We ran r²SCAN + T-matrix and Boltzmann transport on an iron substitutional on carbon (Fe(C)) in beta-SiC (defect charge +1, 1 unpaired spin, Fe shifted off its lattice site, akin to an interstitial-vacancy complex, no phonon scattering by electrons or holes, 1E20 defects/cc) (remark: this method missed its lab check on dopants that give free carriers; the defect's scattering is probably a little low; leaves out scattering by the defect's spin or reorientation; may not be converged in the phonon mesh) and found that its lattice contribution to the thermal conductivity at 200 K is 239 W/mK, its lattice contribution to the thermal conductivity at 400 K is 143 W/mK and its lattice contribution to the thermal conductivity at 600 K is 106 W/mK.